Computed values

Task: estimate the r²SCAN result for MnFe₃PtNi₃ (Imm2).
Answer: enthalpy of formation -0.19 eV atom⁻¹

Q: What does HSE give for bismuth substituting for tin (site 1 of 2) in YRu₄Sn₆ (I-42m) (site fraction 1/18)?
A: The ΔE_sub is 0.14 eV.

Task: estimate the r²SCAN result for Cd substituting for Mg in MgLa2Pd3As4 (P-4m2) (1 in 4).
Answer: cell parameter a 4.436 Å, lattice constant c 10.38 Å, doped-site bond distance d_avg, averaged over the 4 nearest neighbours 2.722 Å and volume change per atom 0.389 %

Task: estimate the r²SCAN result for magnesium substituting for ruthenium (site 2 of 2) in nine-layer rhombohedral BaRuO₃ (site fraction 1/6) (remark: doubtful: the average over energy may be far from the value at the Fermi level itself, and can even change the other way).
Answer: DOS near EF (about ±0.4 eV) 0.587 states/eV per atom